At the HSE06 level, hydrogen at an interstitial site near the interface of nitrided SiO₂ with the polar basal faces of 4H-SiC (in amorphous SiO₂, 1.1 Å from interface 1 (nitrided SiO₂ on Si-face 4H-SiC(0001)), bonded to 1 C for q = +2 and 1 Si for q = -1) (remark: one site in one model; this method missed its lab check) shows a trap energy E_T − E_V for the 0/-1 transition, with respect to the a-SiO₂ valence band of 4.71 eV and an E_c − E(0/-1), amorphous SiO₂ of 2.76 eV. At the HSE06 level, oxygen vacancy near the SiO₂/Si(110) interface (3.5 Å from interface 1 in a-SiO₂, coordinated by 2 Si) (remark: one site in one model; one charge is only metastable; not converged with the cell's size; this method missed its lab check) shows a trap energy E_T − E_V for the +2/0 transition, with respect to the a-SiO₂ valence band of 2.34 eV and an E_c − E(+2/0), amorphous SiO₂ of 5.13 eV. At the HSE06 level, missing N atom near the interface of a SiO₂ film on GaN(1-100) (depth in GaN = 0.6 Å relative to interface 2, first-shell neighbours 3×Ga, 1×Si) (remark: one site in one model; a metastable level; the defect moves or rebonds away from this site; this method missed its lab check) shows a trap energy E_T − E_V for the 0/-1 transition, with respect to the a-SiO₂ valence band of 4.29 eV and an E_c − E(0/-1), amorphous SiO₂ of 3.18 eV. According to HSE06, interstitial oxygen near the interface between amorphous SiO₂ and the underlying amorphous InGaZnO₄ (host a-SiO₂, depth from interface 2: 1.6 Å, bonded neighbors: 2 O at q = +2, 2 Si at q = -2) (remark: one site in one model; a metastable level; the defect moves or rebonds away from this site; not converged with the cell's size; this method missed its lab check) has a trap energy E_T − E_V for the -1/-2 transition, with respect to the a-SiO₂ valence band of 2.93 eV and an E_c − E(-1/-2), amorphous SiO₂ of 4.54 eV. According to HSE06, interstitial H near the interface of SiO2 on Si0.75Ge0.25(110) strained to Si (5.2 Å into the amorphous SiO2 from interface 2, bonded to 1 O at charge +1, bonded to 1 Si at charge -1) (remark: one site in one model; one charge is only metastable; its depth differs with its charge; this method missed its lab check) has a trap energy E_T − E_V for the +1/-1 transition, with respect to the a-SiO₂ valence band of 4.88 eV and an E_c − E(+1/-1), amorphous SiO₂ of 2.59 eV. According to HSE06, a vacant O site near the interface of orthorhombic-phase Hf₀.₅Zr₀.₅O₂(100) on amorphous SiO₂ (5.9 Å from interface 1 on the o-Hf₀.₅Zr₀.₅O₂ side, site with 1 Hf and 2 Zr neighbours) (remark: one site in one model; this method missed its lab check) has a trap energy E_T − E_V for the +1/0 transition, with respect to the a-SiO₂ valence band of 4.73 eV, an E_c − E(+1/0), amorphous SiO₂ of 2.74 eV, a CTL (0/-1) relative to the o-Hf₀.₅Zr₀.₅O₂ VBM of 5.06 eV, a transition level below conduction band of orthorhombic Hf0.5Zr0.5O2 (0/-1) of 0.51 eV, a trap energy E_T − E_V for the 0/-1 transition, with respect to the a-SiO₂ valence band of 5.71 eV and an E_c − E(0/-1), amorphous SiO₂ of 1.76 eV. At the HSE06 level, interstitial hafnium close to the interface of m-HfO₂(001) with amorphous SiO₂ (on the a-SiO₂ side, 1.1 Å from interface 2, bonds to O: 5 at charge +4, 6 at charge -2) (remark: one site in one model; includes a wider rearrangement of the stack; the defect moves or rebonds away from this site; this method missed its lab check) shows a trap energy E_T − E_V for the 0/-2 transition, with respect to the a-SiO₂ valence band of 6.24 eV and an E_c − E(0/-2), amorphous SiO₂ of 1.23 eV. According to HSE06, a Si dangling bond (backed by three N) near the interface of SiO2 on Si3N4 (model 2) (2.3 Å from interface 1 on the amorphous Si₃N₄ side) (remark: one site in one model; this method missed its lab check) has a trap energy E_T − E_V for the 0/-1 transition, with respect to the a-SiO₂ valence band of 5.44 eV and an E_c − E(0/-1), amorphous SiO₂ of 2.03 eV.